DFT results

## amorphous SiO$_{2}$ after drying, with exposed, strained Si and a free OH coverage of 1.4 per nm², reaction PCl3 → PCl2* + Cl* (opening one of the surface's Si-O bonds), 1.45 nm² cell
r2SCAN+rVV10 results
remark: one patch of a glass that a learned potential made; the slab has a lower form
P-O distance at the transition state (a bond that the reaction forms): 2.04 Å
Cl-Si distance at the transition state (a bond that the reaction forms): 3.53 Å
P-Cl distance at the transition state (a bond that the reaction breaks): 2.09 Å
O-Si distance at the transition state (a bond that the reaction breaks): 2.13 Å
lower bound on the transition state's imaginary frequency: 180 cm-1
zero-point correction to the transition-state energy (relative to the separated reactants): 0.02 eV